Computed values

crystal; space group; theory; remark; ω_max(Γ) [cm^-1]
CuAlP₄; P4₁, no. 76; r2SCAN; without LO-TO splitting; 483